compound & symmetry & functional & result \\
\hline
Cl$_6$Li$_2$TlTm & R$\bar{3}$, No. 148 & r2SCAN+rVV10 & electron eff. mass (ab plane) 1.2 mₑ; electron effective mass along the c axis 0.84 mₑ \\
FeLa$_5$O$_{16}$Re$_3$ & P$\bar{1}$, No. 2 & r2SCAN+U & m$_e$* at 10° from the (100) plane normal 4.7 mₑ; electron effective mass at 18° from the b axis 9.2 mₑ; electron mass 16° off the ab-plane normal 15 mₑ \\